{"compound": "cubic In₇GaP₈", "space_group": "#216", "system": "gallium-on-indium antisite defect, Wyck. 4a, frac. coords. 0 0 0, most defect-favoring growth limit", "method": "r2SCAN+rVV10 with HSE06 band edges", "formation energy for EF in the middle of the band gap [eV]": 0.02}